DFT results

When L12 PdCu3 (space group Pm-3m, cubic) (relaxed from Pm-3m) is calculated with PET-MAD-S 1.6 (machine-learned potential), the energy relative to the P4/mmm (form 1) phase is -2.08 meV atom⁻¹.